Calculated properties

Within PET-OMat-S (machine-learned potential), the (101) surface of Ru1 V8 in I4/mmm (11.2 Å slab) is found to have a surface energy of 2.74 J/m². Yttrium substituting for zirconium in C15 ZrCr₂ (1 of 8 replaced) was studied in r2SCAN meta-GGA, where its substitution energy equals 1.68 eV. Bi2 S3 Sb2 Te3 in P2/m was studied in HSE06+D3, where its volume equals 29.8 Å³ per atom. Ba1 O2 Zn1 in P3₁21 was studied in HSE06 hybrid DFT, where its calculated band gap equals 3.98 eV. Within HSE06 hybrid DFT, the (001) surface of Co1 Ge2 Y1 in Cmcm (4.1 Å slab) is found to have a calculated band gap of 0.00 eV. Cu3SbTeS3 in Cm was studied in r2SCAN meta-GGA, where its density of states within about 0.4 eV of the Fermi level equals 0.330 states/eV per atom and its energy of mixing from Cu3SbS4 and Cu3SbTe4 in the I-42m structure equals 30.00 meV/atom. The (10-11) surface of Y3Se2 in R-3c (8.5 Å film) was studied in r2SCAN meta-GGA, where its density of states within about 0.2 eV of the Fermi level equals 0.806 states/eV per atom. The (100) surface of Co1 Ti4 in I4/m (3.5 Å slab) was studied in BEEF-vdW, where its density of states within about 0.2 eV of the Fermi level equals 1.344 states/eV per atom. Within r2SCAN meta-GGA, Ge5 S1 Si6 in P3m1 (two solute atoms far from each other) is found to have a lattice constant a of 7.867 Å, a lattice constant c of 9.596 Å and a shortest distance between the two S atoms of 4.724 Å. Al3 Cu3 Ni2 in P6̄2m was studied in MS-PBEl, where its density of states within about 0.4 eV of the Fermi level equals 0.297 states/eV per atom. Within HSE06 hybrid DFT, Fe4 Rh5 Zn1 in P4/mmm (remark: doubtful: it includes the strain energy of another functional's geometry) is found to have a formation energy of -0.60 eV per atom. Within DFT (PBEsol), Cl substituting for O in Ti6O in C2/m (1 in 4) is found to have a density of states within about 0.4 eV of the Fermi level of 0.928 states/eV per atom. Within r2SCAN meta-GGA, ruthenium substituting for aluminum in double perovskite Sr₂AlNbO₆ (1 of 4 replaced) is found to have a net spin moment of the cell of 1 μB and a largest spin moment on one atom of 0.692 μB. Sn substituting for Ge (6-fold site) in LaOsGe3 in I4mm (16.7% Sn) was studied in HSE06 hybrid DFT, where its density of states within about 0.4 eV of the Fermi level equals 0.299 states/eV per atom. Within DFT (PBEsol), Pt substituting for Pd in ScPdNiSi3 in C2/m (1 in 8) is found to have a substitution energy of -0.39 eV. The (101̄0) surface of Mn4 Nb1 Zr1 in P3̄m1 (12.5 Å slab) was studied in HSE06 hybrid DFT, where its net magnetic moment equals 1.98 μB per atom. Within DFT-LDA, Ca4 Cu1 in P1̄ is found to have a density of states within about 0.4 eV of the Fermi level of 1.038 states/eV per atom. Sn substituting for Tl in Li3Tl in Fm-3m (1 in 8) was studied in AM05, where its density of states within about 0.4 eV of the Fermi level equals 0.383 states/eV per atom. Within DFT (PBEsol), nitrogen substituting for oxygen in Lu2 O4 Sr1 in I4₁/amd (1 of 16 replaced) is found to have a calculated widest gap near the Fermi level of 2.349 eV and a calculated gap between filled and empty levels of 0.241 eV. Within r2SCAN meta-GGA, Li substituting for Co in Co2FeAl in Fm-3m (25% Li) is found to have a lattice constant a of 5.696 Å, a mean distance from the doped site to its 8 nearest neighbours of 2.479 Å and a change in volume per atom of 2.102 %. Within HSE06 hybrid DFT, the (110) surface of Ta4CoAl in P4/mcc (8.8 Å film) (remark: doubtful: it includes the strain energy of another functional's geometry) is found to have a surface energy of 3.05 J/m². The (010) surface of K4 O4 Th1 in C2/m (3.7 Å slab) was studied in HSEsol+SOC, where its electron affinity equals 1.06 eV. Within HSE06 hybrid DFT, the (101̄0) surface of Ga1 Rh1 Zr1 in P6̄2m (12.5 Å slab) is found to have a density of states within about 0.2 eV of the Fermi level of 0.465 states/eV per atom. Within r2SCAN meta-GGA, RbNaHgF6 in P312 (remark: doubtful: the cell's symmetry or starting geometry may have kept it from a lower structure) is found to have a density of states within about 0.2 eV of the Fermi level of 1.223 states/eV per atom. Within HSE06 hybrid DFT, the (112̄0) surface of Be2 Mg1 P2 in P3̄m1 (7.3 Å slab) is found to have a mean distance to the nearest neighbour of 2.225 Å, a distance between the film's outermost nuclei of 5.673 Å and a shortest distance between two atoms of 2.108 Å. Within r2SCAN meta-GGA, phosphorus substituting for tellurium in Al1 Te2 Zr6 in P31m (1 of 6 replaced) is found to have a lattice constant a of 7.542 Å, a lattice constant c of 3.967 Å, a mean distance from the doped site to its 9 nearest neighbours of 2.866 Å and a change in volume per atom of -1.865 %. Within HSE06 hybrid DFT, Y2BiSbO6 in R3 (remark: doubtful) is found to have a calculated band gap of 4.55 eV. The (101) surface of Sb2 Sr2 Te1 in I4/mmm (12.5 Å slab) was studied in HSE06 hybrid DFT, where its calculated band gap equals 0.32 eV. Within DFT (PBEsol), the (001) surface of Cr1 Si2 in Fddd (10.5 Å slab) is found to have a largest spin moment on one atom of 1.411 μB. Within HSE06 hybrid DFT, Cd3HgSeTe3 in Cm is found to have a calculated band gap of 0.79 eV. Bi1 Ca2 Sb2 in C2/m was studied in PET-OMat-S (machine-learned potential), where its volume equals 30.9 Å³ per atom. Within r2SCAN meta-GGA, a neutral N vacancy (next to 1 Cr and 5 Ti) in Ti2CrCN2 in I4mm (30-atom cell, from the pure elements) (remark: not the ground state) is found to have a formation energy of 2.87 eV.